Calculated properties

formula; symmetry; system; method; remark; E_form [eV]
tetragonal Sr₃Mn₂O₇; I4/mmm, No. 139; neutral oxygen vacancy defect (site 3 of 3), vs. pure elements, 48 atoms/cell; PBEsol; not the ground state; 2.37
La2NbIr4Ge3; P-4m2; neutral La vacancy, 30-atom cell, from the pure elements; PET-OMat-S (machine-learned potential); -; 4.04
triclinic TaW; P1̄, No. 2; neutral tungsten vacancy defect (site 3 of 4), W-rich case, periodic cell with 32 atoms; PET-MAD-S 1.6 (machine-learned potential); -; 3.20
monoclinic Ag₂SbTe₂Se; Cm, No. 8; neutral selenium vacancy defect, vs. pure elements, 36 atoms/cell; PBEsol; -; 0.61
tetragonal Zr₄MoIn₃; P4/mmm, No. 123; neutral indium vacancy defect (12-fold site), vs. pure elements, 32 atoms/cell; PET-OMat-S (machine-learned potential); -; 1.95
Zr2Pd2Ag2InAl; P-4m2; neutral In vacancy, 32-atom cell, from the pure elements; PET-OMAD-S (machine-learned potential); -; 2.52
trigonal Hf₃Se₄Te₂; P3m1, No. 156; neutral tellurium vacancy defect (site 2 of 2), vs. pure elements, 36 atoms/cell; LDA; doubtful: it includes the strain energy of another functional's geometry; 3.43
Bi4V2O11; P-1; neutral O vacancy (site 4 of 6), 34-atom cell, from the pure elements; BEEF-vdW; doubtful: it includes the strain energy of another functional's geometry; 5.21
monoclinic CaAsN; P2₁/m, No. 11; neutral arsenic vacancy defect, vs. pure elements, 48 atoms/cell; LDA; doubtful: it includes the strain energy of another functional's geometry; 3.07
In5Ga3P4As4; Cm; neutral Ga-on-In antisite (site 2 of 5), 32-atom cell, from the pure elements; r2SCAN+D3(BJ); -; -0.14
tetragonal WPtAl; I4̄m2, No. 119; neutral aluminum vacancy defect (next to 4 Al, 4 Pt and 4 W), vs. pure elements, 24 atoms/cell; PBEsol; -; 2.66
Ba2TiSe4; P21/m; neutral O interstitial, 28-atom cell, from the pure elements; r2SCAN; -; -1.24
SrCaGa4O8; Imm2; neutral Ca interstitial, 28-atom cell, from the pure elements; SevenNet-l3i5+D3(BJ) (machine-learned potential); -; -0.83
Pb5Sn2S7; P-1; neutral Pb vacancy (site 2 of 3), 28-atom cell, from the pure elements; SevenNet-l3i5 (machine-learned potential); -; 0.95
monoclinic PdNb₂S₆; C2/m, No. 12; neutral hydrogen at an interstitial site, vs. pure elements, 27 atoms/cell; LDA; doubtful: it includes the strain energy of another functional's geometry; -0.33
trigonal Au₃Ag₇Zn; P3, No. 143; neutral zinc on the silver site (next to 9 Ag and 3 Au), vs. pure elements, 33 atoms/cell; r2SCAN; -; -0.18